Calculated properties

Formula; Symmetry; Case; Theory; Remark; Result; measured
dipotassium diselenide; P-62m, hexagonal; neutral vacancy on the K sublattice (V_K) (site 1 of 2), 36-atom host supercell; HSE06; -; "computed widest gap near the Fermi level 1.445 eV; computed gap between filled and empty levels 0.000 eV; largest spin moment on one atom 0.114 μB"; -
praseodymium oxytelluride; I4/mmm, tetragonal; (101) surface plane, thickness t = 3.8 Å; r²SCAN; -; electron affinity 2.60 eV; -
In6As5P; P31m, trigonal; -; r²SCAN; -; "density 5.407 g/cm³; mean distance to the nearest neighbour 2.609 Å; lattice constant a 7.424 Å; lattice constant c 7.042 Å; mean distance from P to its 4 nearest neighbours 2.569 Å; mean distance from As to its 4 nearest neighbours 2.643 Å"; -
PdErAsP; P4/nmm, tetragonal; -; GGA-PBEsol; -; volume 17.9 Å³/atom; -
CuAu3Mg4; R-3m, rhombohedral; (11-20) surface plane, thickness t = 11.4 Å; MACE-MPA-0 (machine-learned potential); -; surface energy 0.75 J/m2; -
NaP2SbS6; P21, monoclinic; Se replacing S (Se_S) (site 5 of 6), substituted fraction x = 1/24; DD-r²SCANH; -; "computed widest gap near the Fermi level 3.503 eV; computed gap between filled and empty levels 3.503 eV"; -
NiTiGe; P31m, trigonal; neutral vacancy on the Ge sublattice (V_Ge) (next to 6 Ni and 3 Ti), 27-atom host supercell; r²SCAN; -; density of states within about 0.4 eV of the Fermi level 0.699 states/eV per atom; -
ordered Cd0.2Zn0.8Te; Cm, monoclinic; -; vdW-DF-cx; -; electron effective mass 0.08 m_e; -
Pb5CdS6; C2/m, monoclinic; -; PET-OMat-S (machine-learned potential); -; "shear modulus (Hill average) 21.73 GPa; Young's modulus (Hill average) 57.48 GPa; highest zone-centre vibration of the computed cell 236.4 cm⁻¹; energy of mixing from PbS and CdS in the Fm-3m structure 14.57 meV/atom; Poisson's ratio (Hill average) 0.323; longitudinal speed of sound in a polycrystal 3.416 km/s"; -
NbV5C4; P4/m; -; HSE06; -; volume 9.6 Å³/atom; -
Zn2Au2MgBa; P-3m1, trigonal; (10-10) surface plane, thickness t = 3.9 Å; HSE06; doubtful: it includes the strain energy of another functional's geometry; surface energy 0.88 J/m2; -
molybdenum; -; substitutional Ag atom (Ag_Mo), substituted fraction x = 1/32; r²SCAN+D3(BJ); -; density of states within about 0.4 eV of the Fermi level 0.614 states/eV per atom; -
A15 Nb3Ge; Pm-3n; Pb substituting for Ge, 1 in 8; r²SCAN; -; "lattice constant a 5.174 Å; mean distance from the doped site to its 12 nearest neighbours 2.978 Å; change in volume per atom 1.594 %"; -
cubic Laves phase Co2Ti; -; Y replacing Ti (Y_Ti), substituted fraction x = 1/8; PET-OMat-S (machine-learned potential); -; substitution energy 0.82 eV; -
AlIn6Sb7; P1, triclinic; neutral vacancy on the In sublattice (V_In) (site 4 of 6), supercell size: 28 atoms, reference: pure elements; GGA-PBEsol; doubtful; formation energy 2.21 eV; -
K3OBr; P4/mbm, tetragonal; (100) surface plane, thickness t = 10.9 Å; HSE06; -; "mean distance to the nearest neighbour 2.690 Å; distance between the film's outermost nuclei 9.942 Å; shortest distance between two atoms 2.382 Å"; -
Ga3PdPt4Sr2; P-4m2, tetragonal; Cd replacing Ga (Cd_Ga) (8-fold site), substituted fraction x = 1/12; GGA-PBEsol; -; density of states within about 0.4 eV of the Fermi level 0.403 states/eV per atom; -
VRuFePt; Pmmm; -; GGA-PBEsol; doubtful; "density of states within about 0.4 eV of the Fermi level 0.886 states/eV per atom; spin polarisation near the Fermi level -19.81 %; largest spin moment on one atom 1.797 μB"; -
KLi2F3; I4/mmm; (100) surface, 9.4 Å film; N12-SX; -; ionization potential 8.50 eV; -
Zn2PtCo; Fm-3m, cubic; (110) surface plane, thickness t = 6.2 Å; HSE03; -; work function 4.66 eV; -
Ga2AlLi3O6; Cm, monoclinic; neutral vacancy on the O sublattice (V_O) (site 2 of 4), 36-atom host supercell; evGW@r²SCAN; -; "computed widest gap near the Fermi level 4.327 eV; computed gap between filled and empty levels 4.327 eV"; -
tellurium; Pm-3m, cubic; (001) surface plane, thickness t = 9.5 Å; MS2; doubtful: it includes the strain energy of another functional's geometry; surface energy 0.19 J/m2; -
Rh3ScC; Pm-3m, cubic; neutral Rh on the Sc site (Rh_Sc), 35-atom host supercell; HSE06; doubtful: the moment doesn't fit the electron count, so bands are partly filled on this k-mesh; "computed gap between filled and empty levels 0.000 eV; net spin moment of the cell 2.75 μB; largest spin moment on one atom 1.660 μB"; -
ordered In0.8Ga0.2P; I-4, tetragonal; (100) surface plane, thickness t = 18.3 Å; HSE03; -; computed smallest direct gap 1.649 eV; bulk In0.8Ga0.2P (alloy, F-43m): band gap = 1.54 eV (single crystal, 300 K, direct, absorption)